Simulation summary

| crystal | symmetry | system | method | remark | mean phonon energy (hole capture at charge -1) [meV] |
|---|---|---|---|---|---|
| germanium (Ge) | - | Ir_{Ge} defect | r²SCAN with HSE06 band edges | an unsure finite-size correction; unreliable, as a larger cell changes the relaxation energy greatly; this method missed its lab check on levels | 19 |
| zinc-blende GeSi | F-43m | Sr on Si's site | HSE06 hybrid DFT | not converged with the cell's size; a charge may not be stable; unreliable, as a larger cell changes the relaxation energy greatly | 20 |
| silicon (Si) | - | Ag_{Si} defect | HSE06 hybrid DFT | unreliable, as a larger cell changes the relaxation energy greatly | 39 |